Computed values

At the vdW-DF2 level, SiMe3F adsorbed on bare cubic TaN(100), distorted (coverage 0.65 per nm², intact) (remark: the thin slab distorts; the surface is metastable, as it has a lower form; at best metastable, as a reacted form is lower in r2SCAN+rVV10) shows a shortest F(adsorbate)-Ta(surface) bond length of 2.33 Å.